First-principles data

formula & system & method & mean nearest-neighbour distance [angstrom] & d_min(O–first shell) [angstrom] & longest O bond length in the first coordination shell [angstrom] \\
\hline
rhombohedral lanthanum aluminate & +2% uniaxial strain along [11-20], other dimensions held & r²SCAN & 2.032 & 1.908 & 1.922 \\